Calculated properties

## Fe3NiSi in P213, +3.6% biaxial strain in the (001) plane
DFT (PBEsol) results
theoretical density: 7.463 g cm⁻³
mean NN distance: 2.368 angstrom
smallest first-neighbour distance of iron: 2.402 angstrom
longest Fe–X distance (X = first-shell neighbor): 2.696 angstrom
lattice strain perpendicular to the (001) planes: -3.053 %